Calculated properties

When gaseous As(CF3)Cl2 is calculated with PBE0-D3(BJ), the molecular dipole moment is 1.52 D, the ε$_{HOMO}$ is -8.46 eV, the theoretical energy difference between the LUMO and the HOMO is 6.41 eV, the E$_{ZPVE}$ is 44.5 kJ/mol, the S° at T = 298 K is 385 J/(mol K) and the harmonic IR peak position of the most intense band is 1144 cm-1.

We ran HSE on boron diffusing interstitially in alpha-quartz SiO$_{2}$ (path: the lowest for long-range travel along one line, charge +3) (remark: a rival form or path lies close; not checked against measurements) and found that its lowest principal value of the elastic dipole difference, saddle point minus orientation-averaged ground state (positive = expansive) is -6.4 eV, its intermediate principal value of the saddle-point elastic dipole tensor relative to the orientation-averaged ground state (positive = expansive) is -1.7 eV and its largest principal value of the saddle-point elastic dipole tensor relative to the orientationally averaged ground-state dipole tensor (positive for lattice expansion) is 1.1 eV.